Task: estimate the r2SCAN molecular dynamics result for the recoil ejection of Cu from the surface of copper (111) (clean starting surface, added hydrogen coverage 6.1 nm⁻²) (outward normal kick, Cu site with 9 Cu-Cu and 2 Cu-H bonds to the surface, 0.94 Å down from the uppermost atom, 0.66 nm² surface cell at 0 K) (remark: this method missed its lab check on differences between elements' cohesive energies; may be off, as the trajectory didn't conserve energy well; it probably has to squeeze past another atom; from the kinematics of one elastic head-on hit from behind, so not a sputtering threshold).
Answer: incident He ion energy E_i at which T_max reaches the recoil threshold 23.3 eV, incident Ne ion energy E_i at which T_max reaches the recoil threshold 7.09 eV, incident Ar ion energy E_i at which T_max reaches the recoil threshold 5.47 eV, incident Kr ion energy E_i at which T_max reaches the recoil threshold 5.28 eV, incident Xe ion energy E_i at which T_max reaches the recoil threshold 5.90 eV and min. e-beam energy for threshold recoil 133 keV